Computed values

crystal  case  theory  remark  Hf(attacked)–O(leaving) distance [Å]  distance of the molecule's nitrogen atom from the attacked hafnium atom [Å]  separation between the incoming molecule's N and the transferred H [Å]  distance of the transferred hydrogen atom from the leaving oxygen atom [Å]
amorphous Hf2Si2O5N2  reaction Hf-O + NH3 → Hf-NH2 + H-O of one molecule with one Hf-O bond, at one 2.02 Å bond picked for a low transition state, with the attacked Hf bonded to 6 O, and the leaving O to 2 Hf at an angle of 104° to the bond, in the product  r2SCAN+rVV10  a learned potential made the glass; other bonds change too  3.30  2.38  2.11  0.98